GFN1-xTB (tight binding) run on trigonal ordered NbS1.5Se0.5 (#156) (remark: without LO-TO splitting) finished: maximum zone-center phonon frequency (no LO-TO splitting) = 340 1/cm
LDA run on cubic LaB6 (#221) (remark: without LO-TO splitting) finished: maximum zone-center phonon frequency (no LO-TO splitting) = 1291 1/cm; vs experiment: highest zone-centre phonon 1258 cm⁻¹ (A1g, highest Raman-active mode, Raman scattering)